At the DFT-PBE level, Ti3AlC2 in P63/mmc shows a formation enthalpy of -0.8 eV/atom.
At the DFT-PBE level, Ga3Al3P5Sb in P3m1 shows a formation enthalpy of -0.4 eV/atom.
At the DFT-PBE level, NaLaTi2O6 in Fm-3m shows a formation enthalpy of -3.0 eV/atom.
At the DFT-PBEsol level, MnFeCo3Pt3 in P4mm shows a formation enthalpy of -0.1 eV/atom.
According to DFT-PBEsol, nickeline (NiAs) (starting from the P63/mmc structure) has a formation enthalpy of -0.3 eV/atom. In the lab, it shows a formation enthalpy of -72 kJ/mol (hexagonal, 298 K).
According to SevenNet-0 (machine-learned potential), NiHI in P63/mmc (remark: doubtful: it relaxed to a cell whose proportions differ from the given one's by over 8%) has a formation enthalpy of 0.0 eV/atom.
According to SevenNet-l3i5+D3(BJ) (machine-learned potential), InGaO3 in Cm has a formation enthalpy of -1.7 eV/atom.
According to DFT-PBE, Pb2ZnSe3 in P-3m1 has a formation enthalpy of -0.5 eV/atom.
According to PET-OMat-S (machine-learned potential), NbSnReWS8 in Pmm2 (remark: doubtful: it includes the strain energy of another functional's geometry) has a formation enthalpy of -0.4 eV/atom.
According to DFT-PBEsol, TiWRuCu in P4mm has a formation enthalpy of 0.0 eV/atom.
At the optB88-vdW level, ordered Ta0.5Nb0.5SeTe in P3m1 shows a formation enthalpy of -0.6 eV/atom.
According to DFT-PBE, Mg2BiCl in R3m has a formation enthalpy of -0.6 eV/atom.
At the DFT-PBEsol level, NbTiN2 in P-6 shows a formation enthalpy of -1.5 eV/atom.
At the DFT-PBEsol level, Ti3Al3C5 in P63/mmc shows a formation enthalpy of -0.5 eV/atom.
At the rSCAN level, Ni3Zn3Pb2 in Pmm2 (remark: doubtful: it includes the strain energy of another functional's geometry) shows a formation enthalpy of 0.1 eV/atom.
At the WC level, Y2GaN3 in I4/mmm shows a formation enthalpy of -1.4 eV/atom.
According to PET-MAD-S 1.6 (machine-learned potential), W3Mo2N5 in P-6m2 has a formation enthalpy of -0.3 eV/atom.
At the DFT-PBEsol level, CoInNi in P3m1 shows a formation enthalpy of 0.4 eV/atom.
According to PBE+D3(BJ), NbWMo2S8 in Pmm2 has a formation enthalpy of -1.0 eV/atom.
According to DFT-PBEsol, NbWO5 in Pmc21 (remark: doubtful: it includes the strain energy of another functional's geometry) has a formation enthalpy of -2.4 eV/atom.
According to SevenNet-l3i5 (machine-learned potential), PbCdSeTe in Amm2 has a formation enthalpy of -0.4 eV/atom.
At the DFT-PBEsol level, Hf2TiWSi8 in C222 (remark: doubtful: it includes the strain energy of another functional's geometry) shows a formation enthalpy of -0.5 eV/atom.
At the DFT-r2SCAN level, Ga2CGe in P63/mmc (remark: doubtful: it includes the strain energy of another functional's geometry) shows a formation enthalpy of 0.5 eV/atom.
According to DFT-PBE, Nb3TiN4 in P-6m2 has a formation enthalpy of -1.2 eV/atom.